Computed values

DFT-r2SCAN gives monoclinic Al3InN4 (Cm, no. 8) a volume at 300 K of 11.72 Å³/atom, a density at 300 K of 4.46 g/cm³, a static bulk modulus of 189 GPa, a bulk modulus at 0 K of 184 GPa, a bulk modulus at 300 K of 183 GPa and a heat capacity at constant pressure at 300 K of 132.0 J/(mol K).
r2SCAN with HSE06 band edges gives Hf_{In} in rhombohedral indium gallium zinc oxide (ZnInGaO4) (R3m, no. 160) (at the defect's most favorable μ limit) (remark: further charges may be stable) a formation energy with Fermi level in mid gap of -0.80 eV.
DFT-r2SCAN gives the 4H-SiC–Al0.9Si0.1O1.55 interface (remark: a learned potential made the glass) an insulator density of 2.859 g/cm³ and an insulator's optical permittivity of 2.587.
r2SCAN with spin–orbit coupling gives tetragonal Fe2MoNi (P4/mmm, no. 123) an orbital moments (spins along c, Mo) of 0.010 μB, an orbital moments (spins along c, Fe) of 0.044 μB, an orbital moments (spins along c, Ni) of 0.036 μB and an orbital moments (spins along a, Mo) of 0.002 μB.
HSE06 with spin–orbit coupling gives hexagonal FLaTe (P63/mmc, no. 194) a undoped carriers of each sign (600 K) of 3.7e+13 per cm³.
r2SCAN with spin–orbit coupling predicts that tetragonal Au6VZn (P4/mmm, no. 123) has an orbital moments (spins along c, V) of 0.025 μB and an orbital moments (spins along [110], V) of 0.042 μB.
DFT-r2SCAN predicts that tetragonal FeHf2Nb (P4/mmm, no. 123) has a magnon bandwidth of 359 meV.
r2SCAN+U predicts that rhombohedral F6MnPd (R-3, no. 148) has an electron density of states mass of 13 m_e, an effective density of conduction states at 300 K of 1.1e+21 per cm³, a distance to the next conduction band of its spin of 0.02 eV, a hole mass of 8.5 m_e, a hole density of states mass of 12 m_e and an effective density of valence states at 300 K of 1e+21 per cm³.
DD-RSH-CAM gives Si_{Al} in rhombohedral Al2MgO6Ti (R3, no. 146) (3a position with (x, y, z) = (0, 0, 0.21)) (remark: further charges may be stable) a transition level below conduction band (+1/0) of 1.64 eV.
DFT-r2SCAN predicts that tetragonal AsMn3 (I4/mmm, no. 139) has a mean Bader basin volume (Mn) of 12.4 Å³ and a mean Bader basin volume (As) of 19.1 Å³.
DFT-r2SCAN gives monoclinic Al8Ir2Si (C2/m, no. 12) a field gradient Vzz (Ir) of -7.52 ×10²¹ V/m², a field gradient's asymmetry (Ir) of 0.59, a quadrupole coupling size (Ir) of 148 MHz and a highest NQR line (Ir) of 78.4 MHz.
r2SCAN with spin–orbit coupling predicts that orthorhombic Ce(SO4)2·4H2O (Fddd, no. 70) (remark: The undoped crystal's own electrons and holes change the coefficient by 10 μV/K or more up to 10¹⁸ per cm³ at 900 K, and the second set's often at heavier doping and lower temperature too. Those values hang on the gap, and on giving electrons and holes the same relaxation time. r2SCAN usually makes a gap too narrow. HSE06 gives these bands a gap of 2.56 eV; The holes are so heavy that they may hop rather than move in bands, which the calculation assumes) has a undoped Seebeck coefficient with scattering by density of states (600 K) of 1171 μV/K.